DFT results

We ran hybrid DFT (HSE06) on H_i in c-elemental silicon (charge 0, spin 1/2, about D3d symmetry, nucleus: Si with 4 Si at 2.34 to 2.36 Å, 3.55 Å from the atom with the most spin, mean of 6 alike) (remark: this charge is never the stable one; probably depends on the cell's size; rough, as it's sensitive to the k-mesh; the isotropic part lacks core polarization) and found that its smallest-magnitude principal value of the ²⁹Si hyperfine tensor is -9.23 MHz, its middle principal silicon-29 HFC value by magnitude is -10.6 MHz and its largest-magnitude principal component of A(²⁹Si) is -11.5 MHz.